DFT results

cubic antiperovskite SnCa$_3$O, ε$_{biax}$ = +1.5% in the (001) plane, all other strains zero
functional: PBE
average nearest-neighbor distance: 2.639 angstrom
minimum first-shell coordination distance d$_{min}$ of O: 2.419 angstrom
maximum first-shell bond length around oxygen: 2.455 angstrom

ordered Sn$_{0.25}$Ge$_{0.375}$Si$_{0.375}$ (space group Cm), +2.4% strain along [100], no Poisson relaxation
functional: PBEsol
average nearest-neighbor distance: 2.462 angstrom
minimum first-shell coordination distance d$_{min}$ of Sn: 2.556 angstrom
maximum first-shell bond length around tin: 2.803 angstrom

WZ aluminium arsenide, -3.6% strain along [11$\bar{2}$0], no Poisson relaxation
functional: PBEsol
average nearest-neighbor distance: 2.421 angstrom
minimum first-shell coordination distance d$_{min}$ of As: 2.421 angstrom
maximum first-shell bond length around arsenic: 2.447 angstrom

YHF (space group F-43m), on the lattice of ScHF
functional: PBE
average nearest-neighbor distance: 2.206 angstrom
⟨d$_{NN}$⟩ (Y site, 8-fold coordination): 2.206 angstrom

Zn$_2$NBr, free-standing 2D crystal, in-plane ε$_{xx}$ = ε$_{yy}$ = +2%
functional: PBE
average nearest-neighbor distance: 2.121 angstrom
thickness between the outermost atoms: 3.624 angstrom
minimum first-shell coordination distance d$_{min}$ of Zn: 1.905 angstrom
maximum first-shell bond length around zinc: 2.090 angstrom

hafnium monosilicide (space group Cmmm), lattice fixed to that of TiSi
functional: PBEsol
average nearest-neighbor distance: 2.621 angstrom
⟨d$_{NN}$⟩ (Hf site, 12-fold coordination): 2.718 angstrom

rutile vanadium(IV) oxide, [001], [110] shear strain component = +0.75%
functional: PBE
average nearest-neighbor distance: 1.923 angstrom
minimum first-shell coordination distance d$_{min}$ of V: 1.921 angstrom
maximum first-shell bond length around vanadium: 1.946 angstrom

ordered W$_{0.8}$Mo$_{0.2}$N (space group P$\bar{6}$m2), +1% strain along [0001], no Poisson relaxation
functional: r2SCAN
average nearest-neighbor distance: 2.188 angstrom
minimum first-shell coordination distance d$_{min}$ of W: 2.155 angstrom
maximum first-shell bond length around tungsten: 2.213 angstrom

diyttrium tricarbide (space group I$\bar{4}$3d), -1.5% strain along [111], no Poisson relaxation
functional: PBEsol
average nearest-neighbor distance: 1.791 angstrom
minimum first-shell coordination distance d$_{min}$ of C: 1.339 angstrom
maximum first-shell bond length around carbon: 1.339 angstrom

zinc metagermanate (space group R3c), lattice fixed to that of ZnSnO$_3$
functional: r2SCAN
average nearest-neighbor distance: 1.939 angstrom
⟨d$_{NN}$⟩ (Ge site, 6-fold coordination): 2.047 angstrom

Ti$_2$Ag$_5$F$_{13}$ (space group C2/m), ε$_{biax}$ = +1.5% in the (001) plane, all other strains zero
functional: PBEsol
average nearest-neighbor distance: 2.066 angstrom
minimum first-shell coordination distance d$_{min}$ of Ag: 2.360 angstrom
maximum first-shell bond length around silver: 2.728 angstrom

ZrSiN$_2$O (space group Cm), lattice fixed to that of GeSiN$_2$O
functional: PBE
average nearest-neighbor distance: 1.771 angstrom
⟨d$_{NN}$⟩ (Zr site, 4-fold coordination): 2.019 angstrom

Sb$_4$PAs$_3$ (space group Pmm2), lattice fixed to that of In$_4$PAs$_3$
functional: r2SCAN
average nearest-neighbor distance: 2.653 angstrom
⟨d$_{NN}$⟩ (Sb site, 4-fold coordination): 2.736 angstrom

Ni$_2$CoMn (space group Pmmm), ε$_{biax}$ = +1.5% in the (010) plane, all other strains zero
functional: PBEsol
average nearest-neighbor distance: 2.465 angstrom
minimum first-shell coordination distance d$_{min}$ of Ni: 2.443 angstrom
maximum first-shell bond length around nickel: 2.570 angstrom

Ga4SbP3As2 (space group Cm), on the lattice of Ga4AlP3As2
functional: PBEsol
average nearest-neighbor distance: 2.345 angstrom
⟨d$_{NN}$⟩ (Sb site, 4-fold coordination): 2.658 angstrom

ordered K$_{0.5}$Rb$_{0.5}$CdF$_3$ (space group Fm$\bar{3}$m), lattice fixed to that of KRbMn$_2$F$_6$
functional: PBE
average nearest-neighbor distance: 2.308 angstrom
⟨d$_{NN}$⟩ (Cd site, 6-fold coordination): 2.131 angstrom

V$_3$IrO$_6$ (space group R3m), ε$_{biax}$ = +3% in the (0001) plane, all other strains zero
functional: PBE
average nearest-neighbor distance: 1.794 angstrom
minimum first-shell coordination distance d$_{min}$ of O: 1.722 angstrom
maximum first-shell bond length around oxygen: 1.899 angstrom

iron diiodide, free-standing 2D crystal, uniaxial Δa/a$_0$ = -2%, with a the shortest lattice vector
functional: PBEsol
average nearest-neighbor distance: 2.752 angstrom
thickness between the outermost atoms: 3.233 angstrom
minimum first-shell coordination distance d$_{min}$ of Fe: 2.752 angstrom
maximum first-shell bond length around iron: 2.773 angstrom
resulting in-plane strain in the transverse direction: 0.435 %

ordered Cs$_{0.25}$K$_{0.75}$Cl (space group Pm$\bar{3}$m), ε$_{biax}$ = +1.6% in the (001) plane, all other strains zero
functional: PBE
average nearest-neighbor distance: 3.308 angstrom
minimum first-shell coordination distance d$_{min}$ of Cl: 3.308 angstrom
maximum first-shell bond length around chlorine: 3.360 angstrom

SnZrTe$_4$, free-standing 2D crystal
functional: PBEsol
average nearest-neighbor distance: 2.893 angstrom
thickness between the outermost atoms: 3.570 angstrom
length of lattice vector a: 3.911 angstrom
cell length b: 7.141 angstrom
⟨d$_{NN}$⟩ (Te site, 3-fold coordination): 2.923 angstrom

Ta2V3MoC6 (space group P3m1), on the lattice of Ta2Nb3MoC6
functional: PBEsol
average nearest-neighbor distance: 2.194 angstrom
⟨d$_{NN}$⟩ (V site, 6-fold coordination): 2.186 angstrom

ZnBa$_2$N$_2$ (space group I4/mmm), ε$_{biax}$ = -3% in the (100) plane, all other strains zero
functional: PBEsol
average nearest-neighbor distance: 2.088 angstrom
minimum first-shell coordination distance d$_{min}$ of Ba: 2.520 angstrom
maximum first-shell bond length around barium: 2.874 angstrom

SnSSe (space group P$\bar{3}$m1), ε$_{biax}$ = +1.5% in the (0001) plane, all other strains zero
functional: PBE+D3(BJ)
average nearest-neighbor distance: 2.659 angstrom
minimum first-shell coordination distance d$_{min}$ of S: 2.629 angstrom
maximum first-shell bond length around sulfur: 2.629 angstrom

Mo4S5Se3 (space group Cm), -3.6% biaxial strain in the (100) plane, other dimensions held
functional: PBE+D3(BJ)
average nearest-neighbor distance: 2.407 angstrom
minimum first-shell coordination distance d$_{min}$ of S: 2.371 angstrom
maximum first-shell bond length around sulfur: 2.382 angstrom